compound	space group	system	method	remark	result
tetragonal Hf2 N1	P4₂/mnm, no. 136	-	GGA-PBE	-	density of states within about 0.2 eV of the Fermi level 0.409 states/eV per atom
cubic CaVO₃	-	-	GGA-PBE	-	density of states within about 0.2 eV of the Fermi level 0.325 states/eV per atom; largest spin moment on one atom 0.000 μB; spin polarisation near the Fermi level 15.53 %
TaNbAsP	Imm2	-0.8% biaxial strain in the (100) plane	GGA-PBEsol	doubtful: the k-mesh, or the interpolation on it, may be too coarse	density of states within about 0.2 eV of the Fermi level 0.148 states/eV per atom
monoclinic Ga6 Nb1 Ta1	C2/m, no. 12	-	GGA-PBE	-	density of states within about 0.2 eV of the Fermi level 0.182 states/eV per atom
trigonal Cd1 Mg1 Se3 Zn1	P3m1, no. 156	-	PBE+D3	doubtful	density of states within about 0.2 eV of the Fermi level 0.061 states/eV per atom
orthorhombic Cu6 Ge1 Sn1	Pmm2, no. 25	+0.8% uniaxial strain parallel to [010]	GGA-PBE	-	density of states within about 0.2 eV of the Fermi level 0.266 states/eV per atom; energy relative to the unstrained cell 0.182 meV/atom; uniaxial stress, positive in tension 0.535 GPa
orthorhombic Cu2 Ni1	Immm, no. 71	-	DFT-LDA	-	density of states within about 0.2 eV of the Fermi level 0.532 states/eV per atom; mean Fermi velocity 4.911 10⁵ m/s
rhombohedral C1 N1 Zr2	R-3m, no. 166	in the unit cell of Ti₂CN	DFT-LDA	-	density of states within about 0.2 eV of the Fermi level 0.216 states/eV per atom; mean Fermi velocity 9.059 10⁵ m/s
AgCuPdSn	R3m	-	AM05	-	density of states within about 0.2 eV of the Fermi level 0.330 states/eV per atom
tetragonal Bi1 O3 Ti1	P4mm, no. 99	-	LAK	-	density of states within about 0.2 eV of the Fermi level 0.497 states/eV per atom
trigonal Au1 Bi1 Cu1 Sn1	P3m1, no. 156	(11-20) plane strained biaxially by -2%	r2SCAN meta-GGA	-	density of states within about 0.2 eV of the Fermi level 0.405 states/eV per atom; mean Fermi velocity 8.524 10⁵ m/s; energy relative to the unstrained cell 6.148 meV/atom; mean in-plane stress, positive in tension -2.153 GPa
orthorhombic Bi2 Y1	Cmcm, no. 63	-	BLYP	doubtful	density of states within about 0.2 eV of the Fermi level 0.544 states/eV per atom
trigonal Mo1 Pb1 Se4	P3m1, no. 156	-	rev-vdW-DF2	-	density of states within about 0.2 eV of the Fermi level 0.710 states/eV per atom
rhombohedral Al1 Au1 I4	R-3m, no. 166	-	PBE+D3(BJ)	-	density of states within about 0.2 eV of the Fermi level 0.907 states/eV per atom
cubic Mn3 N1 Rh1	Pm-3m, no. 221	under an applied pressure of 3 GPa	GGA-PBE	-	density of states within about 0.2 eV of the Fermi level 1.359 states/eV per atom
FeCoGa2	P4/mmm	-1.2% uniaxial strain along [110]	GGA-PBE	-	density of states within about 0.2 eV of the Fermi level 0.725 states/eV per atom; mean Fermi velocity 2.708 10⁵ m/s; spin polarisation near the Fermi level -56.33 %; largest spin moment on one atom 0.584 μB